First-principles data

compound  symmetry  system  functional  remark  density of states within about 0.4 eV of the Fermi level [states/eV per atom]
BiSbAs2  R3m, no. 160  -  optB86b-vdW  -  0.196
ScRh3B4  P63/m, no. 176  -  r2SCAN  -  0.173
LaRhP  P63/mmc  Se substituting for P, 1 in 8  r2SCAN-L  doubtful: the cell isn't fully relaxed  0.724
CoNiAl6  P-6m2  Zn substituting for Al (next to 3 Ni), 16.7% Zn  r2SCAN  -  0.191
Mo3SnS6Se2  P3m1, no. 156  germanium-for-tin substitution, 1 in 4  BEEF-vdW  doubtful: the average over energy may be far from the value at the Fermi level itself, and can even change the other way  0.094
Zr3GeN  Cmcm, no. 63  carbon-for-nitrogen substitution, 1 in 6  LDA  -  0.508
V2MoGe6  C222  neutral V-on-Ge antisite (next to 5 Ge, 3 Mo and 2 V), 36-atom cell  r2SCAN+rVV10  -  0.474
θ-Al2Cu  I4/mcm, no. 140  -  MN15-L  -  0.327